Compound & Symmetry & Case & Functional & Remark & Substitution energy [eV] \\
\hline
YInSe2 & R-3m & Ba substituting for Y, 1 in 7 & PBEsol & - & 1.02 \\
Sc8GeAs5 & I-4 & Nb substituting for Sc (site 2 of 2), 1 in 16 & r2SCAN & - & 1.24 \\
Ti$_{8}$C$_{4}$N$_{3}$O & R$\bar{3}$m, rhombohedral & substitutional B on the C site (site 1 of 2), on 1 of 8 sublattice sites & OFR2 & doubtful: it includes the strain energy of another functional's geometry & 1.21 \\
rock-salt YN & Fm-3m & Pb substituting for Y, 1 in 16 & r2SCAN & - & 6.10 \\
Mn$_{4}$Ir$_{7}$Ge$_{6}$ & Im$\bar{3}$m, cubic & substitutional Mg on the Mn site, on 1 of 8 sublattice sites & r2SCAN & not the ground state & -0.49 \\
SnS (stannous sulfide) & P2$_{1}$/m, monoclinic & substitutional Se on the S site, on 1 of 16 sublattice sites & r2SCAN & doubtful: it includes the strain energy of another functional's geometry & 0.13 \\
NbNiB & P$\bar{6}$2m, hexagonal & substitutional Co on the Ni site, on 1 of 9 sublattice sites & r2SCAN+rVV10 & - & 0.01 \\
InAsS$_{3}$ & Pnma, orthorhombic & substitutional Bi on the As site, on 1 of 8 sublattice sites & SevenNet-0+D3(BJ) (machine-learned potential) & - & -0.88 \\
TaRuCu & I4mm, tetragonal & substitutional Mn on the Ru site, on 1 of 9 sublattice sites & HSE06 & doubtful: it includes the strain energy of another functional's geometry & 2.64 \\
CaCrF$_{5}$ & C2/m, monoclinic & substitutional Fe on the Cr site (site 1 of 2), on 1 of 4 sublattice sites & WC & doubtful: it includes the strain energy of another functional's geometry & 1.89 \\
TaNi5 & Cmmm & Hf substituting for Ta, 1 in 6 & r2SCAN+SOC & doubtful: it includes the strain energy of another functional's geometry & -0.32 \\
V$_{6}$AlSn & Pm$\bar{3}$, cubic & substitutional In on the Al site, on 1 of 4 sublattice sites & SOGGA & doubtful: it includes the strain energy of another functional's geometry & 0.79 \\
TiMo$_{3}$Al$_{12}$ & Cm, monoclinic & substitutional W on the Mo site (site 1 of 3), on 1 of 6 sublattice sites & r2SCAN & - & 0.61 \\
Hf3Sn2S5Se5 & P3m1 & Cr substituting for Sn (site 2 of 2), 1 in 6 & rVV10 & - & -0.17 \\
stannite copper cadmium germanium selenide & - & substitutional Pb on the Ge site, on 1 of 8 sublattice sites & r2SCAN+SOC & doubtful: it includes the strain energy of another functional's geometry & 0.52 \\
ordered Ta$_{0.5}$Nb$_{0.5}$N & P321, trigonal & substitutional C on the N site (next to 2 Nb and 3 Ta), on 1 of 18 sublattice sites & r2SCAN & - & 1.46 \\